With MS2, we obtain for a two-dimensional crystal of GeSb2Se4 (remark: doubtful) an ionization energy of 4.91 eV.

Calculations on a sheet of SnO with PBE yield an ionization energy of 5.46 eV.

Calculations on a sheet of NiClI (-1% biaxial strain in its plane) with vdW-DF2 (remark: doubtful) yield an ionization energy of 6.51 eV.

Calculations on a sheet of PtS2 (on the lattice of PtSe2) with HSEsol yield an ionization energy of 6.81 eV.

With r²SCAN, we obtain for a sheet of V2Se3Te (remark: doubtful) an ionization energy of 5.21 eV.

Calculations on a two-dimensional crystal of germanium telluride (GeTe) (+1.5% biaxial strain in its plane) with RPBE yield an ionization energy of 4.46 eV.

Calculations on a two-dimensional crystal of BiSbSeTe2 with PBEsol yield an ionization energy of 5.25 eV.

Calculations on a sheet of As2S3 (+1% uniaxial strain in its plane, at right angles to a shortest lattice vector) with PBE+D3(BJ) yield an ionization energy of 5.60 eV.

With HSE06, we obtain for a two-dimensional crystal of ZrAsBr (+4% biaxial strain in its plane) (remark: doubtful) an ionization energy of 6.86 eV.

With PBEsol, we obtain for a sheet of Sb2Te3 an ionization energy of 4.86 eV.

Calculations on a two-dimensional crystal of Y2OSe2 with optB88-vdW yield an ionization energy of 4.94 eV.

Calculations on a two-dimensional crystal of SnZrS4 (-0.5% biaxial strain in its plane) with HSE06@PBE yield an ionization energy of 7.08 eV.

Calculations on a sheet of HfSn2S5Se (+1.2% biaxial strain in its plane) with WC (remark: doubtful) yield an ionization energy of 6.19 eV.

Calculations on a two-dimensional crystal of ordered Sc2S1.5Se1.5 with WC yield an ionization energy of 6.50 eV.

Calculations on a sheet of GaGe2SbS5 with PBE (remark: doubtful) yield an ionization energy of 5.17 eV.

With PBEsol, we obtain for a two-dimensional crystal of GeBi2Te4 (remark: doubtful) an ionization energy of 4.67 eV.